Simulation summary

[SOGGA11-X] Sn5SSe2Te2 (space group R-3m, no. 166) (remark: doubtful): calculated smallest direct gap = 0.818 eV
[HSE06] BaNa2HfSe3S (space group Cm, no. 8): calculated smallest direct gap = 3.178 eV, hole mass (harmonic mean over directions) = 0.893 m_e